Calculated properties

According to DD-RSH-CAM with spin-orbit coupling, AlSe (aluminum monoselenide) in R3m has a computed band-gap energy of 2.54 eV.
At the r2SCAN+rVV10 level, Ho5BiTe5 in C2/m shows a compression modulus of 56 GPa.
Experimentally, TaBe3 (R-3m) has a density of 8.345 g/cm³ (X-ray density). According to r2SCAN, TaBe3 in R-3m has a ρ_calc of 8.32 g/cm³, an energy above the lowest-energy combination of other phases of -47 meV/atom, a cohesive energy of the solid of 5.10 eV/atom and a DOS at the Fermi level of 0.25 per eV per atom.
At the r2SCAN level, the (331) face of Y8RhPd8Bi7 in F-43m shows a specific surface energy of 1.14 J m⁻².
According to r2SCAN, Mg3CuGa3 in Imm2 has a formation energy from the elements of -0.15 eV/atom.
According to r2SCAN+rVV10, BaPb2Bi2 in R-3m has a formation energy from the elements of -0.49 eV/atom.
At the r2SCAN level, BaPdP2O7 in Pnma shows a G of 22 GPa and a tensile modulus of 55 GPa.
At the G0W0 from r2SCAN (with r2SCAN's spin-orbit coupling added) level, Cd2ZnSe2S in Cmc21 shows a computed lowest direct G₀W₀ quasiparticle gap including SOC of 2.19 eV and a computed G₀W₀+SOC gap difference E_g(direct) − E_g(fundamental) of 0.00 eV.
According to r2SCAN with the RPA's correction, a neutral vacancy on the Pt sublattice in MgPt5Ge in P4/mmm has a platinum vacancy energy E_vac with the random-phase approximation (RPA) correction of 1.46 eV.
According to the study of a defect (r2SCAN+rVV10, against HSE06's band edges), interstitial Li in As4Se3 in Pnma has a ΔH_f of the defect at E_F = E_VBM + E_g/2 in its most favorable growth limit of 1.03 eV and a formation energy of the interstitial with the Fermi level at midgap, referenced to the pure element of -1.07 eV.
According to HSEsol, Bi11In20SbSe48 in F222 has a magnetization M of 0.00 μ_B/atom.
At the r2SCAN+rVV10 level, RbCuThTe3 in Cmcm shows an average volume per atom of 34.3 A^3/atom.
At the r2SCAN level, Y2Co3Al in R-3m shows a G of 38 GPa and a tensile modulus of 102 GPa.
According to HSE06, Sr6ZnHf(BO3)6 in R-3 has a computed E_g^dir of 6.58 eV.
According to r2SCAN, Bi4O4S3 in Amm2 has an average volume per atom of 18.7 A^3/atom.
According to r2SCAN, UMn6Ge6 in Immm (remark: the magnetic order is undecided) has a largest site-resolved magnetic moment of 2.60 μ_B, a μ_0M of 0.71 T, a magnitude of the spin polarization at the Fermi level of 15 % and an E(lowest non-FM order) − E(FM) of -25 meV per magnetic atom.
At the Slack's formula on r2SCAN's elastic constants level, Lu17Al6MoO36 in P1 shows a κ_L (Slack, 300 K) of 2.5 W/mK.
According to r2SCAN, a neutral Co vacancy in CoPt3 in Pm-3m (Co-rich) has a ΔE_f of 1.02 eV.
At the r2SCAN (on a learned potential's structures, which DFT didn't relax again where its forces were small, with any size correction from that potential's own relaxations) level, tetragonal NaTaO3 in P4/mbm shows a 3D O vacancy migration barrier of 0.62 eV.
According to r2SCAN+rVV10, Zr9Co7In14 in Fm-3m has an average volume per atom of 19.3 A^3/atom.
In experiments on VN (NaCl type, Fm-3m), the band gap is 0 eV (a metal, no gap). According to r2SCAN, rock-salt VN in Fm-3m (no spin) has a computed band-gap energy of 0.00 eV.
According to G0W0 from r2SCAN (with r2SCAN's spin-orbit coupling added), AgMg2InS4 in Cm has a computed lowest direct G₀W₀ quasiparticle gap including SOC of 2.02 eV and a computed G₀W₀+SOC gap difference E_g(direct) − E_g(fundamental) of 0.01 eV.
At the HSE06 level, Sc2SiSe in Cmcm shows a ρ_calc of 4.30 g/cm³ and an energy above the lowest-energy combination of other phases of 7 meV/atom.
At the r2SCAN level, the (30-2) face of Hf2Ti3Ge4 in P2_1/c shows a work function of 3.99 eV.
According to r2SCAN, InGaTe in I41md has a formation energy from the elements of -0.23 eV/atom.
At the r2SCAN level, interstitial H in RuSi2 in Cmce shows a change in cell volume induced by one extra hydrogen atom of 3.2 Å^3 and a difference in total cell magnetic moment (with minus without one interstitial H atom) of 0.00 μ_B.
According to r2SCAN, Pd12Cu6Sn in R-3 has an average volume per atom of 14.2 A^3/atom.
According to r2SCAN, the (110) face of Mg7Si8O22(O2) in C2/m has a specific surface energy of 1.05 J m⁻².
According to r2SCAN, Ca2Ni16Ga in R3m has an energy cost of the most favourable interchange of two atoms of different species of -0.11 eV.
According to r2SCAN+rVV10, the (311) face of Hf3Cd3O in Fd-3m has a specific surface energy of 1.54 J m⁻².
At the PBE0 level, Ba16Hf7TiO32 in P4/mmm shows a ρ_calc of 7.21 g/cm³ and an energy above the lowest-energy combination of other phases of 7 meV/atom.
According to r2SCAN, PbCu2MgSe4 in I-4 has a computed band-gap energy of 0.00 eV.